Computed values

| Formula | Space group | Functional | Shear modulus (VRH average) [GPa] | Young's modulus E in the Hill approximation [GPa] | Second-order elastic constant C<sub>11</sub> [GPa] | Second-order elastic constant C<sub>12</sub> [GPa] | Second-order elastic constant C<sub>13</sub> [GPa] |
|---|---|---|---|---|---|---|---|
| Na<sub>2</sub>K<sub>2</sub>OI<sub>2</sub> | I4/mmm, tetragonal | PBEsol | 7.03 | 18.62 | 33.90 | 2.74 | 11.74 |